First-principles data

When a neutral nitrogen vacancy (VN) in tetragonal Mn6ZnGeN2 [P4/mmm, tetragonal] (pure-element reservoirs, 40-atom supercell) is calculated with GGA-PBEsol, the defect formation energy is 1.96 eV.
When the (10-10) surface of SrPtZn [P-62m] (18.8 Å film) is calculated with r²SCAN, the work function Φ is 2.24 eV.
We ran MACE-MPA-0 (machine-learned potential) on tetragonal ScV4Ru5 intermetallic [P4/mmm, tetragonal] (remark: without LO-TO splitting) and found that its top zone-centre optical mode is 295 cm-1.
When chlorine-site iodine (ICl) in monoclinic PbCO2Cl [C2/m, monoclinic] (sublattice concentration 1/8) is calculated with GGA-PBEsol, the energy of substitution is 0.89 eV.
We ran r2SCAN+rVV10 on an isolated sheet of monoclinic thallium rhenium bromide (Tl2ReBr6) [C2/m, monoclinic] (1-layer slab) (remark: not the ground state) and found that its hole effective mass m_h* harmonically averaged over directions is 1.519 m0 and its largest atomic spin magnetic moment is 2.158 Bohr magnetons.
We ran GGA-PBEsol on the (100) facet of orthorhombic Ba3SiCl2 [Immm, orthorhombic] (thickness t = 9.4 Å) and found that its ionization energy is 1.36 eV.
We ran vdW-DF on a neutral copper vacancy (VCu) in tetragonal silver copper chloride (AgCu2Cl4) [P-42m, tetragonal] (pure-element reservoirs, 28-atom supercell) (remark: doubtful) and found that its defect formation energy is 1.47 eV.
We ran r²SCAN on orthorhombic barium strontium vanadium oxide (BaSrVO4) [Cmcm, orthorhombic] and found that its DOS near E_F (about ±0.4 eV) is 0.278 states/eV per atom, its degree of spin polarisation around E_F is 95.70 %, its largest atomic spin magnetic moment is 1.005 Bohr magnetons and its Sr2VO4–Ba2VO4 mixing energy (I4/mmm endmembers as reference) is 20.84 meV/atom.
We ran rVV10 on an isolated sheet of rhombohedral ZrSHBr [R3m, rhombohedral] (2 layers thick) and found that its cleavage energy E_cl is 0.52 J m⁻².
When aluminum-site zinc (ZnAl) (site 1 of 3) in rhombohedral Mg5Al9 intermetallic [R-3m, rhombohedral] (sublattice concentration 1/36) is calculated with r2SCAN+SOC, the DOS near E_F (about ±0.4 eV) is 0.388 states/eV per atom.
When a neutral platinum vacancy (VPt) (site 5 of 5) in tetragonal RuPt14Pd intermetallic [P4/mmm, tetragonal] (pure-element reservoirs, 32-atom supercell) is calculated with GGA-PBEsol, the defect formation energy is 1.17 eV.
We ran GGA-PBEsol on the (10-10) facet of hexagonal Y2RuFe3 intermetallic [P63/mmc, hexagonal] (thickness t = 13.1 Å) and found that its γ_surf is 1.61 J m⁻².
We ran GGA-PBEsol on the (100) facet of tetragonal lanthanum tin selenide (La4SnSe3) [I4/mmm, tetragonal] (thickness t = 12.3 Å) and found that its computed band gap is 0.00 eV.
When a neutral W vacancy in NbWSi2C4 [P3m1] (32-atom cell) is calculated with r2SCAN+SOC, the DOS near E_F (about ±0.4 eV) is 0.261 states/eV per atom.
We ran r2SCAN+rVV10 on hexagonal Ru7Ir3 intermetallic [P-6m2, hexagonal] and found that its formation energy from the elements is 0.00 eV/atom.
When Pd5Ag2 [C2/c] is calculated with HISS, the DOS near E_F (about ±0.4 eV) is 0.674 states/eV per atom.
We ran MACE-MPA-0+D3(BJ) (machine-learned potential) on the (001) facet of monoclinic barium indate [C2/m, monoclinic] (thickness t = 5.9 Å) and found that its γ_surf is 1.28 J m⁻².
When the (101) facet of tetragonal TiW4 intermetallic [I4/m, tetragonal] (thickness t = 8.6 Å) is calculated with EAM (force field), the γ_surf is 2.76 J m⁻².
We ran r2SCAN+D3(BJ) on a neutral native germanium interstitial (Ge_i) in monoclinic ordered Sn0.75Ge0.25O2 [Cm, monoclinic] (pure-element reservoirs, 36-atom supercell) (remark: doubtful: it includes the strain energy of another functional's geometry) and found that its defect formation energy is 1.37 eV.
We ran SOGGA on the (11-20) facet of trigonal Mg2Ti4CN [P-3m1, trigonal] (thickness t = 7.6 Å) and found that its work function Φ is 3.35 eV.
When tetragonal Sr2Ag3In4Sn intermetallic [P-4m2, tetragonal] is calculated with GGA-PBEsol, the DOS near E_F (about ±0.4 eV) is 0.408 states/eV per atom.
When aluminum-site germanium (GeAl) (2-fold site) in tetragonal RhAl3 intermetallic [P42/mnm, tetragonal] (sublattice concentration 1/24) is calculated with r²SCAN, the DOS near E_F (about ±0.4 eV) is 0.210 states/eV per atom.
When a neutral N vacancy (site 7 of 7) in YSc5InN7 [Cm] (28-atom cell, from the pure elements) is calculated with r2SCAN+D3(BJ)-ATM, the defect formation energy is 4.31 eV.
We ran HSE on the (10-10) facet of trigonal Ga3As2Sb [P31m, trigonal] (thickness t = 12.3 Å) and found that its computed smallest direct gap is 1.518 eV.